Simulation summary

According to PBE0-D3(BJ)//ωB97X-D3(BJ), the dissociation of an isolated MoBr(CO) molecule into Mo(CO) and Br⁻ upon capture of a free electron (remark: not checked against measurements) has a thermochemical reaction threshold ΔE(0 K) of 0.91 eV.
According to PBE0-D3(BJ)//ωB97X-D3(BJ), dissociative ionization of gaseous CF₃SO₃H by electron impact to give SO₂(OH) + CF₃⁺ + 2 e⁻ (parent molecule: trifluoromethanesulfonic acid) (remark: not checked against measurements) has a thermochemical reaction threshold ΔE(0 K) of 11.80 eV.
At the B2GP-PLYP-D3(BJ)//ωB97X-D3(BJ) level, the electron-induced loss of a singly charged hydrogen cation from gas-phase AsHF₂ leaving neutral AsF₂ and 2 free electrons (remark: not checked against measurements) shows a thermochemical reaction threshold ΔE(0 K) of 16.34 eV.
At the PBE0-D3(BJ)//ωB97X-D3(BJ) level, the reaction W(O)H₂(g) + e⁻ → W(O)H⁻(g) + H(g) (remark: not checked against measurements) shows a thermochemical reaction threshold ΔE(0 K) of 1.92 eV.
At the CCSD(T)//ωB97X-D3(BJ) level, Cl⁻ formation from gaseous IrOCl₃ by electron-induced ion-pair dissociation, leaving IrOCl₂⁺ (remark: not checked against measurements; some of this molecule's thresholds have a large triples correction) shows a thermochemical reaction threshold ΔE(0 K) of 8.12 eV.
According to r²SCAN-D4//ωB97X-D3(BJ), Cl⁻ formation from gaseous HfCl₂Br by electron-induced ion-pair dissociation, leaving HfClBr⁺ (remark: not checked against measurements) has a thermochemical reaction threshold ΔE(0 K) of 9.13 eV.
At the ωB97M-V//ωB97X-D3(BJ) level, the reaction CBr₂I(g) + e⁻ → CBrI⁻(g) + Br(g) (remark: not checked against measurements) shows a thermochemical reaction threshold ΔE(0 K) of 0.29 eV.
According to r²SCAN-D4//ωB97X-D3(BJ), the gas-phase dissociative electron attachment e⁻ + MoF2Cl2 → MoFCl2 + F⁻ (remark: not checked against measurements) has a thermochemical reaction threshold ΔE(0 K) of 1.54 eV.
At the r²SCAN-D4//ωB97X-D3(BJ) level, the reaction YCl₃(CO)(g) + e⁻ → YCl₂(CO)⁻(g) + Cl(g) (remark: not checked against measurements) shows a thermochemical reaction threshold ΔE(0 K) of 3.52 eV.
According to B2GP-PLYP-D3(BJ)//ωB97X-D3(BJ), the dissociation of an isolated SnF₂Cl molecule into SnF₂ and Cl⁻ upon capture of a free electron (remark: not checked against measurements) has a thermochemical reaction threshold ΔE(0 K) of -2.05 eV.
According to CCSD(T)//ωB97X-D3(BJ), the gas-phase dissociative electron attachment e⁻ + ZnH(NEtMe) → ZnH⁻ + NEtMe (remark: not checked against measurements) has a thermochemical reaction threshold ΔE(0 K) of 2.41 eV.
According to B2GP-PLYP-D3(BJ)//ωB97X-D3(BJ), the gas-phase ion-pair formation e⁻ + GeMe2(CF3) → GeMe(CF3)⁻ + CH3⁺ + e⁻ (remark: not checked against measurements) has a thermochemical reaction threshold ΔE(0 K) of 10.44 eV.